{"compound": "Ta2Be", "space_group": "I4/mcm", "system": "r2SCAN-optimized geometry", "method": "LAK + Boltzmann transport with a constant mean free path", "remark": "the same calculation in r2SCAN missed its lab check", "apparent carrier density 1/(e·abs(⟨RH⟩)) at 295 K [×10²² cm⁻³]": 2.13, "μH(295 K) per nm of mean free path [cm²/Vs]": 2.24}
{"compound": "Sc5Ge3", "space_group": "P63/mcm", "system": "r2SCAN structure", "method": "r2SCAN + Boltzmann transport with a constant mean free path", "remark": "this method missed its lab check", "apparent carrier density 1/(e·abs(⟨RH⟩)) at 295 K [×10²² cm⁻³]": 0.994, "μH(295 K) per nm of mean free path [cm²/Vs]": 1.78}
{"compound": "Ag5Pb2O6", "space_group": "P-31m", "system": "r2SCAN-optimized geometry", "method": "PBEsol + Boltzmann transport with a constant mean free path", "remark": "the same calculation in r2SCAN missed its lab check", "apparent carrier density 1/(e·abs(⟨RH⟩)) at 295 K [×10²² cm⁻³]": 0.698, "μH(295 K) per nm of mean free path [cm²/Vs]": 1.79}
{"compound": "LiRuSn4", "space_group": "I4/mcm", "system": "r2SCAN-optimized geometry", "method": "HSE06 + Boltzmann transport with a constant mean free path", "remark": "the same calculation in r2SCAN missed its lab check; so anisotropic that a polycrystal's value can lie far from the mean", "apparent carrier density 1/(e·abs(⟨RH⟩)) at 295 K [×10²² cm⁻³]": 0.628, "μH(295 K) per nm of mean free path [cm²/Vs]": 4.78}